Computed values

At the rigid-ion Morse (force field) level, ordered Mg₀.₆Zn₀.₄O [C2/m, monoclinic] (biaxially strained by -0.8% in the (001) plane) shows an energy relative to the unstrained cell of 1.315 meV/atom and a mean in-plane stress, positive in tension of -2.886 GPa. According to PBEsol, Al2 As3 In2 P1 [Cm, monoclinic] (uniaxial strain ε = -1.6% along [010]) has an energy relative to the unstrained cell of 1.868 meV/atom and a uniaxial stress, positive in tension of -1.512 GPa. At the PET-OMat-S (machine-learned potential) level, As3 B2 Ga1 [Imm2, orthorhombic] (biaxially strained by +0.5% in the (001) plane) shows an energy relative to the unstrained cell of 0.525 meV/atom and a mean in-plane stress, positive in tension of 0.965 GPa. According to PBEsol, Al1 In4 P2 Sb3 [Imm2, orthorhombic] (biaxially strained by -1% in the (001) plane) has an energy relative to the unstrained cell of 1.367 meV/atom and a mean in-plane stress, positive in tension of -0.741 GPa. According to optB88-vdW, Ge2 O6 Ti1 Zr1 [R3m, rhombohedral] (uniaxial strain ε = -2.4% along [0001]) has an energy relative to the unstrained cell of 2.646 meV/atom and a uniaxial stress, positive in tension of -2.721 GPa. At the LDA level, Al1 Cu2 In1 O4 [C2/m, monoclinic] (uniaxial strain ε = +1.6% along [010]) shows an energy relative to the unstrained cell of 1.472 meV/atom and a uniaxial stress, positive in tension of 2.779 GPa. At the rigid-ion Morse (force field) level, O6 Si2 Ti1 [C222, orthorhombic] (biaxially strained by -2% in the (001) plane) shows an energy relative to the unstrained cell of 4.676 meV/atom and a mean in-plane stress, positive in tension of -2.431 GPa. At the PBEsol level, O6 Pb2 Ti1 Zr1 [Pmm2, orthorhombic] (under biaxial strain of -2.25% in the (001) plane, other dimensions fixed) shows an energy relative to the unstrained cell of 14.59 meV/atom and a mean in-plane stress, positive in tension of -7.924 GPa. According to PBEsol, Fe7Co4Ni3 [P4/mmm] (-1.5% uniaxial strain along [001]) (remark: doubtful) has an energy relative to the unstrained cell of 0.528 meV/atom. According to HSE06, H3 Mn1 Na1 [Pm3̄m, cubic] (biaxially strained by +0.75% in the (111) plane) (remark: not the ground state; doubtful: it includes the strain energy of another functional's geometry) has an energy relative to the unstrained cell of -2.858 meV/atom. At the GFN1-xTB (tight binding) level, ordered CoGe₀.₂₅Si₀.₇₅ [P2₁, monoclinic] (uniaxial strain ε = +1.5% along [001]) shows an energy relative to the unstrained cell of 1.457 meV/atom and a uniaxial stress, positive in tension of 2.637 GPa. At the SevenNet-0 (machine-learned potential) level, Mg4 O7 Zn3 [R3̄m, rhombohedral] (ε = +3% along [11̄00], all other strain components zero) shows an energy relative to the unstrained cell of 7.023 meV/atom and a uniaxial stress, positive in tension of 7.525 GPa. At the PET-MAD-S 1.6 (machine-learned potential) level, B2 Fe1 Ni1 [Pmc2₁, orthorhombic] (sheared by +1.5% between the [001] and [010] axes) shows an energy relative to the unstrained cell of 0.697 meV/atom and a shear stress of 1.991 GPa. At the MACE-MPA-0 (machine-learned potential) level, Ru3Co5 [Pmm2] (+1.5% biaxial strain in the (010) plane) shows an energy relative to the unstrained cell of 7.334 meV/atom and a mean in-plane stress, positive in tension of 6.253 GPa. At the PBEsol level, Li2 O7 W2 [P1̄, triclinic] (biaxially strained by -2% in the (001) plane) shows an energy relative to the unstrained cell of 4.190 meV/atom and a mean in-plane stress, positive in tension of -2.319 GPa. According to BLYP+D3(BJ), ordered GaSe₀.₇₅S₀.₂₅ [R3m, rhombohedral] (biaxially strained by -0.8% in the (0001) plane) has an energy relative to the unstrained cell of 0.916 meV/atom and a mean in-plane stress, positive in tension of -0.812 GPa. At the LDA level, Heusler TiFe₂Sn (sheared by +2.25% between the [001] and [110] axes) shows an energy relative to the unstrained cell of 2.440 meV/atom and a shear stress of 2.701 GPa. According to rigid-ion Morse (force field), O3 Si1 Zn1 [R32, rhombohedral] (biaxially strained by +1% in the (0001) plane) has an energy relative to the unstrained cell of 2.603 meV/atom and a mean in-plane stress, positive in tension of 4.577 GPa. At the PET-MAD-S 1.6 (machine-learned potential) level, ordered CdSe₀.₅Te₀.₅ [P4̄m2, tetragonal] (biaxially strained by +3% in the (001) plane) shows an energy relative to the unstrained cell of 5.910 meV/atom and a mean in-plane stress, positive in tension of 1.021 GPa. According to RPBE, Ge1 Mo1 Si1 [I4mm, tetragonal] (biaxially strained by +1.6% in the (001) plane) has an energy relative to the unstrained cell of 8.505 meV/atom and a mean in-plane stress, positive in tension of 5.842 GPa. According to GFN1-xTB (tight binding), osbornite (TiN) (biaxially strained by +2% in the (110) plane) has an energy relative to the unstrained cell of 9.526 meV/atom and a mean in-plane stress, positive in tension of 7.444 GPa. According to PBE, ordered Sc₀.₅In₀.₅N [P3̄m1, trigonal] (ε = +2.4% along [0001], all other strain components zero) has an energy relative to the unstrained cell of 7.451 meV/atom and a uniaxial stress, positive in tension of 8.259 GPa. At the revPBE+D3(BJ) level, cubic perovskite LaAlO₃ (under biaxial strain of +2% in the (001) plane, other dimensions fixed) shows an energy relative to the unstrained cell of 11.99 meV/atom and a mean in-plane stress, positive in tension of 8.451 GPa. According to PET-OMat-S (machine-learned potential), ordered Ge₀.₂₅Si₀.₇₅ [P4̄m2, tetragonal] (biaxially strained by -3% in the (001) plane) has an energy relative to the unstrained cell of 18.99 meV/atom and a mean in-plane stress, positive in tension of -4.928 GPa. According to SevenNet-0 (machine-learned potential), Al1 B2 N4 Sc1 [Pm, monoclinic] (uniaxial strain ε = -1% along [001]) has an energy relative to the unstrained cell of 0.763 meV/atom and a uniaxial stress, positive in tension of -2.828 GPa. At the GFN1-xTB (tight binding) level, ordered AlP₀.₅As₀.₅ [Cm, monoclinic] (uniaxial strain ε = +0.5% along [100]) shows an energy relative to the unstrained cell of 0.175 meV/atom and a uniaxial stress, positive in tension of 0.531 GPa. According to MACE-MPA-0 (machine-learned potential), Au1 Ni3 [Imm2, orthorhombic] (biaxially strained by +1.5% in the (010) plane) has an energy relative to the unstrained cell of 5.495 meV/atom and a mean in-plane stress, positive in tension of 4.403 GPa. According to PBEsol, Na6LiAgS4 [C2/m] (+1% biaxial strain in the (010) plane) has an energy relative to the unstrained cell of 0.701 meV/atom and a mean in-plane stress, positive in tension of 0.534 GPa. At the PBEsol level, ordered In₀.₅Al₀.₅N [P3m1, trigonal] (uniaxial strain ε = -0.75% along [0001]) shows an energy relative to the unstrained cell of 0.684 meV/atom and a uniaxial stress, positive in tension of -2.104 GPa. According to GFN1-xTB (tight binding), ordered Sn₀.₁₂₅Si₀.₈₇₅C [P3m1, trigonal] (biaxially strained by -1.6% in the (0001) plane) has an energy relative to the unstrained cell of 9.373 meV/atom and a mean in-plane stress, positive in tension of -8.349 GPa. According to r2SCAN, Hf1 O6 Pb2 Zr1 [P4mm, tetragonal] (biaxially strained by -1.6% in the (110) plane) has an energy relative to the unstrained cell of 7.297 meV/atom and a mean in-plane stress, positive in tension of -5.118 GPa. At the EAM (force field) level, Mo3Ag [P2/m] (+3% uniaxial strain along [100], other dimensions held) shows an energy relative to the unstrained cell of 13.96 meV/atom and a uniaxial stress, positive in tension of 8.918 GPa.